In2AlN3 [P-3m1, trigonal], -1.6% biaxial strain in the (0001) plane by DFT (r2SCAN) => strain along the (0001) plane normal 0.690 %
Ni2Ga2Sn [P-3m1], -3% biaxial strain in the (0001) plane by DFT (r2SCAN) => strain along the (0001) plane normal 2.605 %
Cd2Hg3Te5 [R3m, rhombohedral], -3% biaxial strain in the (0001) plane by DFT (r2SCAN) => strain along the (0001) plane normal 2.487 %
SiSTe [R-3m, rhombohedral], -1.5% biaxial strain in the (0001) plane by r2SCAN+D3(BJ) => strain along the (0001) plane normal 0.623 %